DFT results

[LDA (VWN)] WHfMo2S8 in P-6m2: electronic density of states near the Fermi level (within about 0.4 eV) = 0.109 states/eV per atom
[DFT-LDA] CuO in Pnma: electronic density of states near the Fermi level (within about 0.4 eV) = 0.575 states/eV per atom, highest Γ-point phonon frequency of the simulation cell = 565.6 cm⁻¹
[DFT-LDA] cubic Se2 Si1 in Pa-3: electronic density of states near the Fermi level (within about 0.4 eV) = 0.421 states/eV per atom
[TM] tetragonal Au1 Li1 Pd6 Pt4 in I4/mmm: electronic density of states near the Fermi level (within about 0.4 eV) = 1.258 states/eV per atom
[DFT-LDA] tetragonal Cu2 In1 Sc3 in P4/mmm: electronic density of states near the Fermi level (within about 0.4 eV) = 0.903 states/eV per atom
[DFT (PBEsol)] trigonal Mo1 N6 Zr5 in P-3m1: electronic density of states near the Fermi level (within about 0.4 eV) = 0.441 states/eV per atom, G_H = 143.5 GPa, Hill Young's modulus E_H = 367.9 GPa, C11 = 449.9 GPa, C12 = 178.2 GPa, C13 = 210.2 GPa
[hybrid DFT (HSE06)] cubic ordered Zn0.75Hg0.25Sn2 in Pm-3m (remark: doubtful): electronic density of states near the Fermi level (within about 0.4 eV) = 0.271 states/eV per atom
[r²SCAN+D3(BJ)] tetragonal ordered Nb2Te0.25S0.75 in I4mm: electronic density of states near the Fermi level (within about 0.4 eV) = 0.580 states/eV per atom, highest Γ-point phonon frequency of the simulation cell = 329.4 cm⁻¹, mixing energy relative to Nb2Te and Nb2S in the P4/nmm structure = 10.31 meV/atom
[DFT (PBEsol)] tetragonal Cu6 Ta1 V1 Zn4 in I4/mmm: electronic density of states near the Fermi level (within about 0.4 eV) = 0.488 states/eV per atom
[MS2] orthorhombic Al6 Nb1 Pt3 Ta2 in Cmmm: electronic density of states near the Fermi level (within about 0.4 eV) = 0.444 states/eV per atom
[WC] trigonal Al4 Mg1 Y1 in P-3m1: electronic density of states near the Fermi level (within about 0.4 eV) = 0.464 states/eV per atom
[HSE06+D3(BJ)] hexagonal ordered VSe1.5Te0.5 in P-6m2, on the lattice of Mo2Se3Te: electronic density of states near the Fermi level (within about 0.4 eV) = 0.154 states/eV per atom, spin polarization ratio near the Fermi energy = -20.07 %, largest on-site spin moment = 1.222 μB
[DFT (r2SCAN)] orthorhombic Ga3 Mo3 Nb3 Sc1 Ti2 in Cmm2: electronic density of states near the Fermi level (within about 0.4 eV) = 0.527 states/eV per atom, highest Γ-point phonon frequency of the simulation cell = 290.8 cm⁻¹, mixing energy relative to TiNbMoGa and ScNbMoGa in the P4mm structure = 6.148 meV/atom
[optB88-vdW] triclinic Al3 V2 in P-1: electronic density of states near the Fermi level (within about 0.4 eV) = 0.490 states/eV per atom
[DFT-LDA] trigonal ordered TiS0.4Se1.2Te0.4 in P3m1: electronic density of states near the Fermi level (within about 0.4 eV) = 0.504 states/eV per atom
[hybrid DFT (HSE06)] AgNiO2 in C2/m: electronic density of states near the Fermi level (within about 0.4 eV) = 0.417 states/eV per atom